Computed values

## solid Gd(C13H32N3Si2)2(C6H16NSi) (C13H32N3Si2 has SMILES CC(C)N=C([N-]C(C)C)N([Si](C)(C)C)[Si](C)(C)C, C6H16NSi has SMILES CC(C)[N-][Si](C)(C)C), molecular crystal, space group P21/c, 4 formula units per primitive cell, hypothetical packing copied from the Ce analogue
rev-vdW-DF2 results
average Gd–N bond length: 2.372 Å
smallest intermolecular H–H separation: 1.98 Å
closest approach of carbon and hydrogen atoms in different molecules: 2.81 Å
smallest intermolecular C–C separation: 3.61 Å